First-principles data

a Ti4Co3(0001) slab (#176) (6.3 Å film) was studied in PBEsol, where its work function equals 4.15 eV. Si2C3 (#8) was studied in r2SCAN, where its lattice constant a equals 10.12 Å, its lattice constant b equals 2.991 Å and its lattice constant c equals 7.338 Å. Within r2SCAN, the Fe(In) defect in B1 InN (1 in 16) is found to have a theoretical widest gap near the Fermi level of 0.297 eV and a theoretical gap between filled and empty levels of 0.297 eV. In experiments on InN (phase not stated), the band gap is 0.7 eV (298 K, low doping, approximate). Within PBEsol, the neutral V(O) defect (site 1 of 3) in K2S2O5 (#11) (36-atom cell, from the pure elements) is found to have a defect formation energy of 2.79 eV. Within r2SCAN, the neutral V(Ga) defect (site 6 of 7) in Ga7P6Sb (#160) (42-atom cell) is found to have a mean outward shift of the defect site's first shell of neighbours of -0.122 Å and a largest shift of a host atom of 0.237 Å. a CsMgTlTe2(010) slab (#12) (7.0 Å film) was studied in PBEsol, where its ionization potential equals 4.09 eV. Within HSE06+D3(BJ), a 2D sheet of TaWS2Se2 (#8) (3 layers) is found to have a theoretical band gap of 0.00 eV. Within WC, Li2AgAsSe3S (Cm) (remark: doubtful: it includes the strain energy of another functional's geometry) is found to have an energy of formation of -0.49 eV per atom. a RuCu2Al6(11-20) slab (#164) (8.1 Å film) was studied in HSE06, where its density of states within about 0.2 eV of the Fermi level equals 0.346 states/eV per atom. A film, in (10-10) orientation, of Ti6CuTe2 (about 12 Å thick (on the ordered crystal's own axes), with Hf for the outermost Ti) was studied in mBEEF, where its density of states within about 0.2 eV of the Fermi level equals 0.752 states/eV per atom, its spin polarisation near the Fermi level equals 16.29 % and its largest spin moment on one atom equals 0.821 μB. Within PBEsol, an IrRh2In4(10-11) slab (#166) (3.8 Å film) is found to have a surface energy of 1.35 J/m². Within HLE16, the neutral V(P) defect (site 1 of 6) in GaAlBP3 (#156) (48-atom cell) is found to have a net spin moment of the cell of 1.004 μB and a largest spin moment on one atom of 0.459 μB. Within SevenNet-0 (machine-learned potential), the neutral Y(i) defect in LaYPS (#160) (52-atom cell, from the pure elements) is found to have a defect formation energy of 3.49 eV. Within HSE06, the neutral Vac(V) defect in VSiSb (#129) (24-atom cell, from the pure elements) (remark: doubtful: it includes the strain energy of another functional's geometry) is found to have a defect formation energy of 2.89 eV. a VOF(001) slab (#92) (12.1 Å film) was studied in HSE06, where its theoretical band gap equals 2.17 eV. The neutral Hf(Ir) defect in Hf3Ir2Au3 (#189) (24-atom cell) was studied in vdW-DF2 (remark: doubtful), where its density of states within about 0.4 eV of the Fermi level equals 0.612 states/eV per atom. a V2CuGa(010) slab (#11) (4.7 Å film) was studied in r2SCAN, where its work function equals 4.02 eV. The neutral V(Nb) defect in TiNb2Ge6 (#21) (36-atom cell, from the pure elements) was studied in LDA (remark: doubtful: it includes the strain energy of another functional's geometry), where its defect formation energy equals 3.26 eV. FeCo5Al6 (Cmmm) was studied in SG4, where its density of states within about 0.4 eV of the Fermi level equals 0.441 states/eV per atom. Within HSE06, Sn substituting for Hf in rock-salt HfC (Fm-3m) (1 in 16) is found to have a density of states within about 0.4 eV of the Fermi level of 0.101 states/eV per atom. Within PBEsol, the Bi(Ca) defect in CaCoF5 (#15) (1 in 4) (remark: not the ground state) is found to have a net spin moment of the cell of 15 μB and a largest spin moment on one atom of 2.947 μB. Cs3AuO (P63/mmc) was studied in r2SCAN, where its elastic constant C44 equals 0.50 GPa and its Poisson's ratio (Hill average) equals 0.364. Within r2SCAN, the Hg(Al) defect (next to 5 Al and 6 Cu) in η2-AlCu (#12) (1 in 15) is found to have a density of states within about 0.4 eV of the Fermi level of 0.191 states/eV per atom. The (11-20) surface of Co3Zn (P-6m2) (7.5 Å film) was studied in r2SCAN, where its density of states within about 0.2 eV of the Fermi level equals 0.681 states/eV per atom and its largest spin moment on one atom equals 2.093 μB.